HSE06-D3//r2SCAN+rVV10 predicts that HCl adsorbed on Si(110), with one H on each top Si atom (coverage 0.80 per nm², intact) (remark: not checked against measurements) has an adsorption energy (negative if bound) of -0.17 eV.
HSE06-D3//r2SCAN+rVV10 predicts that TiF4 on amorphous HfO2 with 6.7 OH/nm² (non-dissociative adsorption, θ = 0.84 nm⁻²) (remark: not checked against measurements; partly dissociated, with a bond stretched by over 18%; one small patch, and a learned potential made the glass; a bond of the surface opens) has an adsorption energy (negative if bound) of -2.45 eV.
ωB97M-V//r2SCAN+rVV10 predicts that Ti(OMe)4 adsorbed on α-cristobalite SiO2(101) with 4.9 single silanols per nm² (non-dissociative adsorption, θ = 0.61 nm⁻²) (remark: the same calculation in r2SCAN+rVV10 missed its lab check; counts from the monomer, though the vapour can be largely dimers) has an adsorption energy (negative if bound) of -1.19 eV.
r2SCAN+rVV10 gives Ge2H6/hydroxylated α-Al2O3(0001), bridging OH density 15.3 nm⁻² (non-dissociative adsorption, θ = 0.73 nm⁻²) (remark: not checked against measurements) an adsorption energy (negative if bound) of -0.40 eV.